First-principles data

Within DFT (PBE), C substituting for P (next to 1 Mg and 3 Sn) in MgSnP2 in P3m1 (1 in 18) (remark: doubtful: the moment doesn't fit the electron count, so bands are partly filled on this k-mesh) is found to have a total spin moment per cell of 0.528 μB and a largest atomic spin magnetic moment of 0.037 μB.